Computed values

With rev-vdW-DF2, we obtain for P(CH<sub>3</sub>)<sub>2</sub> adsorbed on Al/Cu-terminated θ-CuAl<sub>2</sub>(101) a shortest P-Cu distance (adsorbate P, surface Cu) of 2.25 Å, a shortest P-Al distance (adsorbate P, surface Al) of 2.35 Å, a carbon–hydrogen bond length in the adsorbate of 1.10 Å and a carbon–phosphorus bond length in the adsorbate of 1.84 Å.